Calculated properties

La3Pt4Ge2Si2 [Immm, no. 71] by DFT (r2SCAN) → DOS(E_F) (with SOC) 0.56 per eV per atom
Hf3MoZn2 [Cmmm, no. 65] by DFT (r2SCAN) → ħω_p 2.73 eV, square root of the mean-square Fermi velocity 2.59 ×10⁵ m/s, ρ·λ 18.5 ×10⁻¹⁶ Ω m², ω_p,min 2.24 eV, maximum plasma frequency 3.07 eV, electrical resistivity times electron mean free path (ρ·λ) for transport along the best axis 14.8 ×10⁻¹⁶ Ω m²
Ba2HfVO6 [I4/mmm, no. 139] by r2SCAN+U → modulus of the hafnium nuclear quadrupole coupling e²Qq/h 1038 MHz, max. NQR freq. (Hf) 222 MHz, V_zz(V) 4.30 ×10²¹ V/m², η_Q(V) 0.00, modulus of the vanadium nuclear quadrupole coupling e²Qq/h 5.41 MHz, max. NQR freq. (V) 1.16 MHz
Ba2PrPaS6 [P21/c] by r2SCAN+rVV10 shifted to the HSE06 gap → n_∞ 2.37, high-frequency dielectric constant 5.59, n at 589 nm 2.52, birefringence in the long-wavelength limit 0.018, birefringence Δn at 589 nm 0.023, Abbe number 10
Y8RhCu2 [C2/m, no. 12] by DFT (r2SCAN) → magnetic moment on the rhodium atom 0.03 μ_B
Ga3AlCl6 [Cmc21, no. 36] by r2SCAN+rVV10 → heat of formation -1.19 eV atom⁻¹
BaGaAs2 [C2/c] by r2SCAN+rVV10 → average volume per atom 27.6 A^3/atom
Ra2LuPoO6 [Fm-3m, no. 225] by DFT (r2SCAN) → 400–700 nm absorption cross section per volume of a sphere in water in the small-particle limit 7.6 μm²/μm³, 700–1350 nm absorption cross section per volume of a sphere in water in the small-particle limit 2.8 μm²/μm³
Na3AmBr6 [R3, no. 146] by hybrid DFT (HSE06) → computed VBM–CBM gap 2.54 eV
LaSn2Ge [P4/mmm, no. 123] by DFT (r2SCAN) → average volume per atom 25.7 A^3/atom
LaPt3Sb [I4mm, no. 107] by DFT (r2SCAN) → G-modulus 38.4 GPa, modulus of elasticity in tension 105 GPa, ν 0.37, density 13.4 g cm⁻³, bulk modulus 134 GPa, universal anisotropy index A^U 0.16
La2AgAu4Al3 [P-4m2, no. 115] by DFT (r2SCAN) → heat of formation -0.70 eV atom⁻¹
CaTi3O(PO4)3 [P21/m, no. 11] by r2SCAN+U → effective mass of electrons 4.40 mₑ
SrRhPdAl5 [Imm2, no. 44] by DFT (r2SCAN) → Sr 4d projected DOS at the Fermi level (states/eV per Sr atom) 0.38, Rh 4d projected DOS at the Fermi level (states/eV per Rh atom) 0.44, Pd 4d projected DOS at the Fermi level (states/eV per Pd atom) 0.16, Al 3p projected DOS at the Fermi level (states/eV per Al atom) 0.36
In2P2S6 [Pc, no. 7] by r2SCAN with spin–orbit coupling → r2SCAN-calculated gap including spin-orbit effects 0.86 eV
Mg2Au6ZnAl [P-1, no. 2] by DFT (r2SCAN) → Au 5d projected DOS at the Fermi level (states/eV per Au atom) 0.060, Zn 3d projected DOS at the Fermi level (states/eV per Zn atom) 0.004, Al 3p projected DOS at the Fermi level (states/eV per Al atom) 0.32
CsPuF5 [C2/c] by DFT (r2SCAN) → magnetic moment on the plutonium atom 3.45 μ_B
HfCo2Au [P4/mmm, no. 123] by DFT (r2SCAN) → modulus of the cobalt nuclear quadrupole coupling e²Qq/h 10.5 MHz, max. NQR freq. (Co) 2.25 MHz
Rb2LiGaSb2 [Ibam, no. 72] by r2SCAN+rVV10 shifted to the HSE06 gap → computed E_onset − E_g 0.45 eV, threshold energy for direct absorption of 10 per micrometer 2.28 eV, direct absorption coefficient at 589 nm 7.1 per μm, photovoltaic efficiency limit of a 0.5 μm film from direct optical transitions 20.3 %
Y3Fe2Ga3O12 [Ia-3d] by r2SCAN+U shifted to the HSE06 gap → threshold energy for direct absorption of 10 per micrometer 4.30 eV, direct absorption coefficient at 589 nm 0.00 per μm, photovoltaic efficiency limit of a 0.5 μm film from direct optical transitions 0.0 %
Li2TlAgCl6 [R3, no. 146] by r2SCAN with spin–orbit coupling → valence-band spin splitting Δ_v 29 meV, coefficient α of the SOC-induced valence-band spin splitting 0.27 eV Å, magnitude of the conduction-band spin splitting 0.00 meV
Mg2RhAl6 [P-3m1, no. 164] by DFT (r2SCAN) → V_zz(Al) 1.56 ×10²¹ V/m², η_Q(Al) 0.69, modulus of the aluminum nuclear quadrupole coupling e²Qq/h 5.53 MHz, max. NQR freq. (Al) 1.54 MHz
La2PN [P2/c, no. 13] by hybrid DFT (HSE06) → computed minimum direct band gap 0.89 eV, computed band-gap energy (incl. SOC) 0.85 eV
KTe2F9 [P-1, no. 2] by r2SCAN+rVV10 → hole effective mass at 17° from the a axis 1.9 mₑ, m_h* at 6° from [110] 4.9 mₑ, hole effective mass m_h* at 4° from the (001) normal 44 mₑ
Ba2NpMoO6 [C2/m] by r2SCAN+U → separation of the two highest valence bands in the VBM spin channel 0.12 eV
SrTiAsF [P4/nmm, no. 129] by DFT (r2SCAN) → transport spin polarization 13 %
Sc2SbSe [R-3m, no. 166] by DFT (r2SCAN) → 400–700 nm absorption cross section per volume of a sphere in water in the small-particle limit 15 μm²/μm³, 700–1350 nm absorption cross section per volume of a sphere in water in the small-particle limit 12 μm²/μm³
La2PdGe3 [Fmmm] by DFT (r2SCAN) → average volume per atom 23.3 A^3/atom
Ca2Mn2C2N [C2/m] by DFT (r2SCAN) → Ca 3d projected DOS at the Fermi level (states/eV per Ca atom) 0.12, Mn 3d projected DOS at the Fermi level (states/eV per Mn atom) 0.45, C 2p projected DOS at the Fermi level (states/eV per C atom) 0.14, N 2p projected DOS at the Fermi level (states/eV per N atom) 0.047
Ba2Pd3AuBi4 [P-4m2, no. 115] by r2SCAN+rVV10 → hyperbolic bandwidth 0.00 eV, interband ε_2 averaged over 800–2500 nm 32
Ca2ScZn3 [Cmmm] by DFT (r2SCAN) → hyperbolic bandwidth 0.00 eV, interband ε_2 averaged over 800–2500 nm 24
LaRuSb2 [P4/nmm, no. 129] by r2SCAN+rVV10 → 5d orbital population per La atom (occupied states) 2.2, band center ε_5d − E_F of occupied La states -2.65 eV, 4f orbital population per La atom (occupied states) 0.2, band center ε_4f − E_F of occupied La states -1.63 eV, 4d orbital population per Ru atom (occupied states) 7.6, band center ε_4d − E_F of occupied Ru states -2.19 eV